Simulation summary

PBEsol predicts that orthorhombic TaW3 (space group Cmmm, no. 65) has a density of electronic states g(E) within roughly 0.2 eV on either side of the Fermi level of 0.373 states/eV per atom and a Fermi-surface average of v_F of 7.493 10⁵ m/s.